Compound  Space group  Method  Result
NiTeO4  P2/c, #13  r2SCAN+U  lowest optical phonon frequency ω_opt(Γ) 161 cm-1
ZnCo3Fe8O16  P-4m2, #115  r2SCAN+U  lowest optical phonon frequency ω_opt(Γ) 119 cm-1
Fe6Ti4O15  P-1, #2  r2SCAN+U  lowest optical phonon frequency ω_opt(Γ) 108 cm-1
In2V2O7  Fd-3m, #227  r2SCAN+U  lowest optical phonon frequency ω_opt(Γ) -88 cm-1
monoclinic nickel tungstate  -  r2SCAN+U  lowest optical phonon frequency ω_opt(Γ) 99 cm-1
HfMoO4  Cmmm  r2SCAN+U  lowest optical phonon frequency ω_opt(Γ) 123 cm-1
SrLaMnNbO6  P21  DFT-r2SCAN  lowest optical phonon frequency ω_opt(Γ) 84 cm-1
Cs2Th2S5  Cmce, #64  r2SCAN+rVV10  lowest optical phonon frequency ω_opt(Γ) 45 cm-1; maximum zone-center phonon frequency with LO-TO splitting 328 cm-1
SrFeSbO5  Pbam, #55  DFT-r2SCAN  lowest optical phonon frequency ω_opt(Γ) 87 cm-1
ZrNi2Be3  P6/mmm  r2SCAN+rVV10  lowest optical phonon frequency ω_opt(Γ) 201 cm-1; maximum zone-center phonon frequency without the nonanalytic correction 625 cm-1
Sr4V4O11  Pm  r2SCAN+U  lowest optical phonon frequency ω_opt(Γ) 96 cm-1
NiAs2O4  P42/mbc, #135  r2SCAN+U  lowest optical phonon frequency ω_opt(Γ) 57 cm-1
Ga2SiS  I-42d, #122  r2SCAN+rVV10  lowest optical phonon frequency ω_opt(Γ) 84 cm-1; maximum zone-center phonon frequency with LO-TO splitting 421 cm-1; average frequency ω_avg of the polar lattice vibrations 247 cm-1
Na2HgI4  I-42m, #121  r2SCAN+rVV10  lowest optical phonon frequency ω_opt(Γ) 26 cm-1; maximum zone-center phonon frequency with LO-TO splitting 185 cm-1
Pb2SnO4  P42/mbc  r2SCAN+rVV10  lowest optical phonon frequency ω_opt(Γ) 30 cm-1; maximum zone-center phonon frequency with LO-TO splitting 620 cm-1
BaAg2SiS4  I222, #23  r2SCAN+rVV10  lowest optical phonon frequency ω_opt(Γ) 23 cm-1; maximum zone-center phonon frequency with LO-TO splitting 542 cm-1; largest eigenvalue of the static dielectric tensor 11.8